DFT results

- amorphous HfO2 with 6.7 F per nm², reaction [C6H6N]H* + Ru(EtCp)2 → [C6H6N]Ru(EtCp)* + EtCpH (Ru(EtCp)2 = bis(ethylcyclopentadienyl)ruthenium) at a full inhibitor layer of aniline (bound by aniline → aniline*; 3.3 per nm²), less one molecule per cell,, 1.19 nm² cell: r2SCAN+rVV10 (remark: an unconfirmed saddle; one patch of a glass that a learned potential made; other bonds change too; the slab has a lower form) H–C distance between the reacting atoms in the transition state 1.36 Å, Ru–N distance between the reacting atoms in the transition state 2.15 Å, N–H distance between the reacting atoms in the transition state 1.35 Å, TS Ru–C distance (reacting, shortest of 5) 2.12 Å, transition-state Ru···C separation, maximum of 5 reacting pairs 2.94 Å